DFT results

DFT-PBEsol run on TaNb2Co9 (space group P4/mmm), neutral cobalt antisite on the tantalum site (CoTa), 48-atom cell, chemical potentials of the pure elements finished: energy of formation = 2.30 eV
DFT-PBEsol run on Co2PtNi3 (space group Amm2), neutral vacancy on the nickel sublattice (VNi) (next to 4 Co, 6 Ni and 2 Pt), 36-atom cell, chemical potentials of the pure elements finished: energy of formation = 1.51 eV